{"formula": "orthorhombic AgSbO₇Se₂", "sg": "Cmcm, No. 63", "case": "(110) facet, O termination above a half-occupied layer of Ag, Se and 3 O", "xc": "r2SCAN+rVV10", "outer atoms move out from slab middle (O) [Å]": 0.31}
{"formula": "tilasite (CaMgAsO₄F)", "case": "small electron polaron", "xc": "r2SCAN", "trapping energy [eV]": 0.97, "level below conduction band [eV]": 3.55, "distortion energy [eV]": 2.58, "hopping barrier [eV]": 0.90}
{"formula": "rhombohedral MgCN₂", "sg": "R-3m, No. 166", "case": "point defect O_N", "xc": "r2SCAN with HSE06 band edges", "zero phonon line (hole capture at charge 0) [eV]": 3.04, "relaxation energy (hole capture at charge 0) [eV]": 2.50, "mean phonon energy (hole capture at charge 0) [meV]": 89, "lower bound on the Huang Rhys factor (hole capture at charge 0)": 28.1, "classical barrier to nonradiative capture (hole capture at charge 0) [eV]": 0.03}
{"formula": "Ge", "case": "As_Ge-Si_Ge complex", "xc": "r2SCAN", "binding energy (positive if they attract) (As_Ge(+1) + Si_Ge(0) → As_Ge–Si_Ge(+1)) [eV]": -0.01}
{"formula": "bixbyite In2O3", "sg": "Ia-3", "case": "C on O's site next to W on In's site", "xc": "r2SCAN", "remark": "C_O–W_In(+5) has rearranged away from the named sites; the host may rearrange around C_O–W_In(+5); C_O–W_In(+5) may not be converged; a level of C_O–W_In may be missing", "metastable transition level above valence band (+5/+4) [eV]": 0.43}
{"formula": "tetragonal Ni₂ZnO₄", "sg": "I4₁/a, No. 88", "case": "(101) facet, a half-occupied layer of Ni termination above Zn", "xc": "r2SCAN", "surface energy [J/m2]": 1.48}
{"formula": "Ba2SrTeO6", "sg": "R-3", "case": "Ba vacancy", "xc": "r2SCAN with HSE06 band edges", "remark": "further charges may be stable", "transition level above valence band (-1/-2) [eV]": 1.37, "transition level below conduction band (-1/-2) [eV]": 3.91}
{"formula": "rutile CoF₂", "case": "point defect v_F⁰, F-rich conditions", "xc": "r2SCAN+U", "change of net moment [μB]": 1}
{"formula": "SmEr3S6", "sg": "P21/m", "case": "(30-1) surface, ending in S over 2 S, S and 2 S, from the bulk band edges", "xc": "r2SCAN", "remark": "4f levels left out", "ionization energy [eV]": 6.40}
{"formula": "wolframite-type MoMnO₄", "sg": "P2/c, No. 13", "case": "(110) facet, 2 O termination above MnMo, from the bulk band edges", "xc": "HSE06", "electron affinity [eV]": 4.99}
{"formula": "AlAs", "case": "C_As-O_As complex", "xc": "HSE06", "metastable transition level above valence band (0/-1) [eV]": 1.92, "metastable transition level below conduction band (0/-1) [eV]": 0.17, "metastable transition level above valence band (-1/-2) [eV]": 1.74, "metastable transition level below conduction band (-1/-2) [eV]": 0.35}
{"formula": "monoclinic HgCu₂SiTe₂S₂", "sg": "C2, No. 5", "case": "point defect v_Si, Δμ at the growth limit of lowest defect ΔH_f", "xc": "r2SCAN with HSE06 band edges", "formation energy with Fermi level at valence band top (charge +2) [eV]": 1.79, "formation energy with Fermi level at valence band top (charge +1) [eV]": 2.36, "formation energy with Fermi level at valence band top (charge 0) [eV]": 2.11, "formation energy with Fermi level at valence band top (charge -2) [eV]": 3.39, "formation energy with Fermi level at valence band top (charge -3) [eV]": 4.57, "formation energy with Fermi level at valence band top (charge -4) [eV]": 5.94}